{"compound": "ordered Ga0.4Al0.6Sb", "space_group": "C2", "system": "(100) surface, 4.9 Å film", "method": "r2SCAN+rVV10", "electron affinity χ [eV]": 4.65}
{"compound": "HfO2", "system": "thin (001)-oriented layer, about 8 Å thick, with Ge for the outermost Hf", "method": "HSE06@PBE", "electron affinity χ [eV]": 3.99}
{"compound": "alpha-PbF2", "system": "(010) surface, 5.8 Å film", "method": "DFT (r2SCAN)", "electron affinity χ [eV]": 1.45}
{"compound": "Ge5SSe2Te2", "space_group": "Cm", "system": "(010) surface, 6.0 Å film", "method": "DFT (LDA)", "remark": "doubtful: the cell's symmetry or starting geometry may have kept it from a lower structure", "electron affinity χ [eV]": 4.47}